{"formula": "cubic Fe₁₁Si₅", "sg": "Pm3̄m, No. 221", "xc": "r2SCAN", "ρ [g/cm3]": 7.39, "energy relative to the most stable decomposition products [meV per atom]": 64, "cohesive energy (E_coh) [eV/atom]": 4.83, "DOS(EF) [per eV per atom]": 0.53}
{"formula": "WNiCu2", "sg": "Pm", "xc": "r2SCAN", "ρ [g/cm3]": 12.41, "energy relative to the most stable decomposition products [meV per atom]": 56, "cohesive energy (E_coh) [eV/atom]": 5.07, "DOS(EF) [per eV per atom]": 0.47}
{"formula": "rhombohedral Ge₆Sb", "sg": "R3̄m, No. 166", "xc": "r2SCAN", "ρ [g/cm3]": 5.26, "energy relative to the most stable decomposition products [meV per atom]": 34, "cohesive energy (E_coh) [eV/atom]": 3.65}
{"formula": "triclinic MnCuLa₂O₆", "sg": "P1̄, No. 2", "xc": "r2SCAN+rVV10", "ρ [g/cm3]": 7.04, "energy relative to the most stable decomposition products [meV per atom]": -30, "cohesive energy (E_coh) [eV/atom]": 6.09}
{"formula": "tetragonal Zr₂YSe", "sg": "P4/nmm, No. 129", "case": "without spin polarization", "xc": "r2SCAN", "ρ [g/cm3]": 6.02, "cohesive energy (E_coh) [eV/atom]": 5.40, "DOS(EF) [per eV per atom]": 1.064}
{"formula": "orthorhombic VInNdN₃", "sg": "Cmcm, No. 63", "xc": "r2SCAN", "ρ [g/cm3]": 5.55, "energy relative to the most stable decomposition products [meV per atom]": 430, "DOS(EF) [per eV per atom]": 0.32}
{"formula": "cubic Ru₂Mg₃", "sg": "P4₁32, No. 213", "xc": "r2SCAN", "ρ [g/cm3]": 5.54, "cohesive energy (E_coh) [eV/atom]": 3.68, "DOS(EF) [per eV per atom]": 0.365}
{"formula": "orthorhombic NbO₂", "sg": "Pbca, No. 61", "xc": "r2SCAN", "ρ [g/cm3]": 6.33, "cohesive energy (E_coh) [eV/atom]": 6.78, "DOS(EF) [per eV per atom]": 0.115, "experimental value": "NbO2 (I41/a): density 5.9 g/cm³ (X-ray); NbO2 (tetragonal, I41/a): cohesive energy 6.9272 eV per atom (0 K)"}
{"formula": "trigonal Zn₅MnO₁₁H₆F", "sg": "P3m1, No. 156", "xc": "r2SCAN", "ρ [g/cm3]": 3.91, "energy relative to the most stable decomposition products [meV per atom]": 108, "cohesive energy (E_coh) [eV/atom]": 3.70}
{"formula": "monoclinic BiNi₂Mn", "sg": "C2/m, No. 12", "xc": "r2SCAN+rVV10", "ρ [g/cm3]": 9.03, "energy relative to the most stable decomposition products [meV per atom]": 62, "cohesive energy (E_coh) [eV/atom]": 4.07, "DOS(EF) [per eV per atom]": 0.45}
{"formula": "Y4CoSi2", "sg": "C2", "xc": "r2SCAN", "ρ [g/cm3]": 4.62, "energy relative to the most stable decomposition products [meV per atom]": 176, "cohesive energy (E_coh) [eV/atom]": 4.81, "DOS(EF) [per eV per atom]": 0.37}
{"formula": "cubic GaCo₄Fe₃", "sg": "Im3̄m, No. 229", "xc": "r2SCAN", "ρ [g/cm3]": 8.56, "energy relative to the most stable decomposition products [meV per atom]": 20, "cohesive energy (E_coh) [eV/atom]": 4.69, "DOS(EF) [per eV per atom]": 0.18}
{"formula": "tetragonal Nb₂La₃Ge₂", "sg": "I4/mmm, No. 139", "xc": "r2SCAN", "ρ [g/cm3]": 6.76, "energy relative to the most stable decomposition products [meV per atom]": 107, "cohesive energy (E_coh) [eV/atom]": 5.17, "DOS(EF) [per eV per atom]": 0.54}
{"formula": "WRu3", "sg": "P-6m2", "xc": "r2SCAN", "ρ [g/cm3]": 14.31, "energy relative to the most stable decomposition products [meV per atom]": 131, "cohesive energy (E_coh) [eV/atom]": 6.63, "DOS(EF) [per eV per atom]": 0.98}
{"formula": "monoclinic TaIrO₅", "sg": "P2/c, No. 13", "xc": "r2SCAN+rVV10", "ρ [g/cm3]": 9.65, "energy relative to the most stable decomposition products [meV per atom]": 60, "cohesive energy (E_coh) [eV/atom]": 6.25, "DOS(EF) [per eV per atom]": 0.19}
{"formula": "orthorhombic Ag₂Pd₅Si₃", "sg": "Cmc2₁, No. 36", "case": "without spin polarization", "xc": "r2SCAN", "ρ [g/cm3]": 9.11, "cohesive energy (E_coh) [eV/atom]": 4.41, "DOS(EF) [per eV per atom]": 0.254}
{"formula": "rhombohedral TiHgO₃", "sg": "R3̄, No. 148", "xc": "r2SCAN+U", "ρ [g/cm3]": 7.94, "energy relative to the most stable decomposition products [meV per atom]": 58}
{"formula": "monoclinic NaSrCd₂GeBi", "sg": "P2₁/m, No. 11", "xc": "r2SCAN+rVV10", "ρ [g/cm3]": 6.36, "cohesive energy (E_coh) [eV/atom]": 2.50, "DOS(EF) [per eV per atom]": 0.011}
{"formula": "orthorhombic ZrSi₆", "sg": "Cmcm, No. 63", "xc": "r2SCAN", "ρ [g/cm3]": 3.18, "energy relative to the most stable decomposition products [meV per atom]": 151, "cohesive energy (E_coh) [eV/atom]": 4.94, "DOS(EF) [per eV per atom]": 0.27}
{"formula": "BiInO3", "sg": "Pnma", "xc": "r2SCAN", "ρ [g/cm3]": 8.99, "energy relative to the most stable decomposition products [meV per atom]": 36, "cohesive energy (E_coh) [eV/atom]": 4.17}
{"formula": "Y2BiNiO6", "sg": "P-1", "xc": "r2SCAN+U+rVV10", "ρ [g/cm3]": 7.07, "energy relative to the most stable decomposition products [meV per atom]": 131, "DOS(EF) [per eV per atom]": 0.07}
{"formula": "monoclinic AuBiCeSrO₆", "sg": "P2/m, No. 10", "xc": "r2SCAN", "ρ [g/cm3]": 8.17, "cohesive energy (E_coh) [eV/atom]": 4.97}
{"formula": "monoclinic MoSn₃O₆", "sg": "Pc, No. 7", "xc": "r2SCAN+rVV10", "ρ [g/cm3]": 6.68, "cohesive energy (E_coh) [eV/atom]": 5.14, "DOS(EF) [per eV per atom]": 0.086}
{"formula": "monoclinic MnBaSbSe₄", "sg": "C2/m, No. 12", "xc": "r2SCAN", "ρ [g/cm3]": 4.68, "energy relative to the most stable decomposition products [meV per atom]": 50}
{"formula": "BaMn3S4", "sg": "Pbcm", "xc": "r2SCAN", "ρ [g/cm3]": 3.52, "energy relative to the most stable decomposition products [meV per atom]": 36, "cohesive energy (E_coh) [eV/atom]": 4.37}
{"formula": "triclinic Ge₂MoO₇", "sg": "P1, No. 1", "xc": "r2SCAN", "ρ [g/cm3]": 5.02, "cohesive energy (E_coh) [eV/atom]": 5.17}
{"formula": "BaIn2AlSn", "sg": "I4mm", "xc": "r2SCAN", "ρ [g/cm3]": 5.86, "cohesive energy (E_coh) [eV/atom]": 3.16, "DOS(EF) [per eV per atom]": 0.256}
{"formula": "CaNiSnN2", "sg": "P4/nmm", "xc": "r2SCAN", "ρ [g/cm3]": 4.79, "energy relative to the most stable decomposition products [meV per atom]": 218, "cohesive energy (E_coh) [eV/atom]": 4.21, "DOS(EF) [per eV per atom]": 0.59}
{"formula": "tetragonal AuYF₆", "sg": "P4/mmm, No. 123", "xc": "r2SCAN", "ρ [g/cm3]": 4.78, "energy relative to the most stable decomposition products [meV per atom]": 102, "cohesive energy (E_coh) [eV/atom]": 4.33}
{"formula": "rhombohedral La₃O₄", "sg": "R3̄m, No. 166", "xc": "r2SCAN", "ρ [g/cm3]": 6.76, "energy relative to the most stable decomposition products [meV per atom]": 80, "cohesive energy (E_coh) [eV/atom]": 6.74, "DOS(EF) [per eV per atom]": 0.33}
{"formula": "orthorhombic FePO₄", "sg": "Pbca, No. 61", "xc": "r2SCAN+U", "ρ [g/cm3]": 2.63, "energy relative to the most stable decomposition products [meV per atom]": 30, "experimental value": "density 2.663 g/cm³ (ζ, crystal structure)"}
{"formula": "monoclinic Sb₂SiS₅", "sg": "C2/c, No. 15", "xc": "r2SCAN+rVV10", "ρ [g/cm3]": 3.23, "cohesive energy (E_coh) [eV/atom]": 3.69}